Calculated properties

With PET-MAD-S 1.6 (machine-learned potential), we obtain for Pt substituting for Pd (site 1 of 3) in Pd3Ni5Ge4 (Pm) (1 in 6) an energy of substitution of 0.13 eV. Calculations on Zn-site Ga in InPSZn (No. 160) (site fraction 1/7) with LDA (remark: doubtful: it includes the strain energy of another functional's geometry) yield an energy of substitution of 0.96 eV. With r2SCAN+D3(BJ)-ATM, we obtain for Bi-site Ti in mullite-type Al₄Bi₂O₉ (site fraction 1/4) an energy of substitution of -2.89 eV. Calculations on Hg-site Ag in Hg₃MgTe₄ (No. 215) (site fraction 1/12) with r2SCAN+SOC yield an energy of substitution of 0.51 eV. Calculations on Np-site Hf in NaCl-type neptunium phosphide (site fraction 1/16) with r2SCAN (remark: doubtful: it includes the strain energy of another functional's geometry) yield an energy of substitution of -0.32 eV. Calculations on Bi-site Pb (site 2 of 2) in Bi₂InO₆Sc (No. 146) (site fraction 1/8) with r2SCAN yield an energy of substitution of 1.08 eV. With WC, we obtain for Al-site Zn (site 6 of 6) in Al₆CoCu₃ (No. 156) (site fraction 1/18) (remark: doubtful: it includes the strain energy of another functional's geometry) an energy of substitution of -0.05 eV. With r2SCAN, we obtain for Hf-site In in cubic hafnium vanadate (No. 205) (site fraction 1/4) (remark: doubtful) an energy of substitution of 8.51 eV.